crystal  symmetry  system  method  remark  defect formation energy [eV]
rock-salt ZnO  Fm-3m  neutral O interstitial, 32-atom cell, Zn-rich  DFT-PBE  -  4.40
Cd2SeTe  R3m  neutral Cd vacancy (next to 3 Se and 1 Te), 28-atom cell, from the pure elements  PET-OMat-S+D3(BJ) (machine-learned potential)  -  2.61
Mg₅Zn₂O₇  #12  neutral magnesium monovacancy (site 3 of 3), supercell size: 42 atoms, reference: pure elements  PBE+D4  doubtful: it includes the strain energy of another functional's geometry  7.22
ordered CuIn₀.₅Ga₀.₅S₂  #82  neutral native sulfur interstitial, supercell size: 32 atoms, reference: pure elements  DFT-PBEsol  doubtful: it includes the strain energy of another functional's geometry  1.40
L12 PtAu₃  -  neutral gold monovacancy, 32-atom cell, Pt-rich growth conditions  DFT-r2SCAN  doubtful  0.86
InGa2AlO6  R3  neutral Ga vacancy (site 2 of 2), 40-atom cell, from the pure elements  MACE-MPA-0+D3(BJ) (machine-learned potential)  -  8.61
TiTaAl₂  #12  neutral tantalum-on-aluminum antisite (next to 4 Al, 4 Ta and 4 Ti), supercell size: 36 atoms, reference: pure elements  DFT-r2SCAN  -  0.96
AgCoAl  I4mm  neutral Co vacancy, 27-atom cell, from the pure elements  DFT-r2SCAN  doubtful: it includes the strain energy of another functional's geometry  0.19